Formula  Symmetry  System  Theory  Remark  Result  experiment
Cs4Pb4BrCl11  Pm  -  DFT (LDA)  -  theoretical bandgap 2.89 eV  -
SnCrTe3  -  freestanding sheet  SCAN  -  valence band maximum below the vacuum level 4.80 eV  -
Hf2Zr2P4I3Cl  -  freestanding sheet  MACE-MPA-0+D3(BJ) (machine-learned potential)  -  E_mix (reference: HfZrP2Cl2 and HfZrP2I2 sheets of the same type) 8.848 meV per atom  -
Co2ZrSi2  I4/mmm  Ru substitutional on Co, 1 in 10  DFT-PBE  -  DOS within ~0.4 eV of EF 0.557 states/eV per atom  -
HgZnSeTe  R3m  (11-20) surface, 4.4 Å film  PBE+D4  -  EA 3.50 eV  -
TaNbRu2  P4/mmm  W substitutional on Ta, 1 in 8  MACE-MPA-0 (machine-learned potential)  -  substitutional energy 0.83 eV  -
Ti2SiGe  P2_1/m  (010) surface, 5.4 Å film  DFT-PBEsol  -  surface energy per unit area 1.90 J m⁻²  -
NaLiTaNbO6  R3  -  LAK  -  theoretical bandgap 3.81 eV  -
GeSnO4  Cmmm  -  DFT (r2SCAN)  -  unit cell dimension a 6.437 Å; lattice parameter b 6.551 Å; unit cell dimension c 3.050 Å  -
ZrSn2S4Se2  P3m1  neutral S-on-Se antisite (next to 3 Sn), 36-atom cell, from the pure elements  PET-OMat-S+D3(BJ) (machine-learned potential)  -  E_form -0.33 eV  -
α-GaPO4  -  -  DFT-PBE  -  formation energy from the elements -2.12 eV per atom  formation enthalpy -1413 kJ/mol (trigonal)
BaSrCuO3  Pmmn  (100) surface, 3.7 Å film  DFT-PBE  -  DOS within ~0.2 eV of EF 0.352 states/eV per atom; spin polarization P close to the Fermi level 30.14 %  -
NiAs-type NiBi  P63/mmc  (10-10) surface, 14.2 Å film  DFT (LDA)  doubtful: the k-mesh, or the interpolation on it, may be too coarse  DOS within ~0.2 eV of EF 0.738 states/eV per atom  -
La4Pb3  I-43d  Ga substituting for Pb, 1 in 12  DFT (r2SCAN)  -  DOS within ~0.4 eV of EF 0.566 states/eV per atom  -
B2 MnHg  -  -  DFT-PBE  -  unit cell dimension a 3.309 Å  a = 3.318 Å (α, CsCl type)
Ga4AlPAs4  P1  neutral As vacancy (site 1 of 4), 30-atom cell  DFT-PBE  -  mean outward relaxation of the nearest neighbours around the defect -0.255 Å; largest displacement magnitude among host-lattice atoms 0.287 Å  -
TaNbP2  Imm2  Ge substitutional on P (next to 4 Nb and 2 Ta), 1 in 18  DFT-PBEsol  doubtful: it includes the strain energy of another functional's geometry  substitutional energy 1.76 eV  -
ScRuP  P-62m  neutral P on the Ru site, 27-atom cell, from the pure elements  DFT-PBEsol  -  E_form 1.30 eV  -
TlAlPAs  Pm  (010) surface, 14.6 Å film  HSE06+D3(BJ)  -  theoretical minimum direct band gap 1.309 eV  -
CuI  R3m  Zn substitutional on Cu (site 4 of 4), 25% Zn  DFT-PBE  doubtful: the moment doesn't fit the electron count, so bands are partly filled on this k-mesh  net μ_spin per cell 0.897 Bohr magnetons; largest on-site spin moment 0.518 Bohr magnetons  -
Hf3ZrN4  P4/mmm  neutral Zr-on-Hf antisite (site 2 of 2), 32-atom cell  DFT-PBEsol  -  DOS within ~0.4 eV of EF 0.311 states/eV per atom  -
Si2CGe  R3m  -  DFT-PBE  -  average volume per atom 16.2 Å^3/atom  -
L21 TiCo2Mn  -  (110) surface, 8.3 Å film  MACE-MPA-0 (machine-learned potential)  -  surface energy per unit area 1.97 J m⁻²  -
K2TeCl6  Fm-3m  -  PET-OMAD-S+D3(BJ) (machine-learned potential)  -  formation energy from the elements -1.39 eV per atom  -